{"compound": "interstitial H atom in the vicinity of the a-Al2O3/a-SiO2 interface", "system": "2.5 Å into the amorphous Al2O3 from interface 2, bonded to 1 O at charge +1, bonded to 2 Al at charge -1", "method": "HSE06", "remark": "one site in one model; a metastable level; its depth differs with its charge; this method missed its lab check", "(+1/0) charge transition level above the VBM of amorphous Al2O3 [eV]": 5.19, "conduction band minimum of amorphous Al2O3 minus the (+1/0) charge transition level [eV]": 0.25, "(+1/0) charge transition level above the VBM of amorphous SiO2 [eV]": 5.67, "conduction band minimum of amorphous SiO2 minus the (+1/0) charge transition level [eV]": 1.80}